1. orthorhombic Ba4Hf3TiO12 (Amm2): HSE electronic permittivity 4.24, refractive index 2.06, birefringence 0.031, reflectance below the gap 0.120, electronic polarisability 35.3 Å³ per formula unit
2. Cs2PtC2 (P-3m1): r²SCAN with spin–orbit coupling (remark: The undoped crystal's own electrons and holes change the coefficient by 10 μV/K or more up to 10¹⁸ per cm³ at 900 K, and the second set's often at heavier doping and lower temperature too. Those values hang on the gap, and on giving electrons and holes the same relaxation time. r2SCAN usually makes a gap too narrow. HSE06 gives these bands a gap of 1.53 eV) undoped carriers of each sign (600 K) 1.1e+16 per cm³, undoped carriers of each sign (900 K) 4.9e+17 per cm³
3. monoclinic Tl2TeI6 (P21/c): r²SCAN+rVV10 mean phonon frequency (Tl) 36 cm-1, mean phonon frequency (Te) 118 cm-1, mean phonon frequency (I) 68 cm-1
4. orthorhombic SrZr4N6 (Cmcm): r²SCAN rms displacement at 298 K (N, a) 0.067 Å, rms displacement at 298 K (N, b) 0.068 Å, rms displacement at 298 K (N, c) 0.069 Å